HSE06 run on Mg2Zn3SSe4 [R3m], -1.6% biaxial strain parallel to (10-10) finished: calculated smallest direct gap = 2.649 eV, energy relative to the unstrained cell = 3.869 meV/atom, mean in-plane stress, positive in tension = -1.647 GPa
PET-MAD-S 1.6 (machine-learned potential) run on VMo2N3 [R32] finished: elastic constant C44 = 132.1 GPa, Poisson's ratio (Hill average) = 0.266, longitudinal speed of sound in a polycrystal = 7.511 km/s, transverse speed of sound in a polycrystal = 4.240 km/s, elastic Debye temperature = 660.9 K
WC run on NbAu2 [P6/mmm] finished: density of states within about 0.2 eV of the Fermi level = 0.322 states/eV per atom, mean Fermi velocity = 6.020 10⁵ m/s
AM05 run on CaMnS2O8 [C2/m] finished: largest spin moment on one atom = 4.123 μB
PBEsol+U run on Ba2TiMnO6 [Fm-3m] (remark: not the ground state) finished: magnetic moment = 0.30 μB per atom
PBEsol run on ZrIrLiAl [F-43m] finished: lowest optical phonon at the zone centre (negative if imaginary) = 157.2 cm⁻¹
HSE06 run on Pb3CdSe4 [C2/m] finished: formation energy = -0.60 eV per atom
GAM run on Nb4Mo3Pt [Pmmm], +3% biaxial strain in the (001) plane finished: volume = 17.4 Å³ per atom
r2SCAN+D3(BJ)-ATM run on MgZr2Ir3 [P4/mmm] finished: volume = 16.9 Å³ per atom
PBEsol run on W5NbAl2 [P-4m2] finished: density of states within about 0.2 eV of the Fermi level = 0.294 states/eV per atom, shear modulus (Hill average) = 141.4 GPa, Young's modulus (Hill average) = 357.5 GPa, elastic constant C11 = 507.2 GPa, elastic constant C12 = 124.0 GPa, elastic constant C13 = 131.2 GPa
PET-MAD-S 1.6 (machine-learned potential) run on BaCaF4 [Cmcm] (remark: without LO-TO splitting) finished: highest zone-center phonon = 521 cm⁻¹
GFN1-xTB (tight binding) run on Si2CGe [Pmn21], -1.2% uniaxial strain along [010] finished: density of states within about 0.2 eV of the Fermi level = 0.067 states/eV per atom, energy relative to the unstrained cell = 1.282 meV/atom, uniaxial stress, positive in tension = -2.269 GPa
r2SCAN+D3(BJ)-ATM run on Ba3SiSe4O [R3m] (remark: doubtful) finished: hole mass (harmonic mean over directions) = 1.615 m_e
HSE06 run on La3SbBi2 [Immm] finished: density of states within about 0.4 eV of the Fermi level = 0.102 states/eV per atom
PBEsol run on MgAl2SeS3 [Cm] finished: mean electronic relative permittivity = 4.950, long-wavelength refractive index (mean over directions) = 2.225
PBEsol run on GaAl2N3 [Immm], P = 6 GPa (remark: without LO-TO splitting) finished: highest zone-center phonon = 665 cm⁻¹